Calculated properties

[PBEsol+DMFT] tetragonal LaRu2GeP (I4mm, No. 107), (001) plane strained biaxially by -1%: computed E_gap = 0.00 eV
[DFT (r2SCAN)] tetragonal Mg2WPt3 (P4/mmm, No. 123): crystal density = 14.67 g/cm3, mean distance to the closest neighbouring atom = 2.748 Å, unit-cell edge length a = 2.837 Å, c-axis length = 11.50 Å, average Pt-site bond length (12 nearest neighbors) = 2.796 Å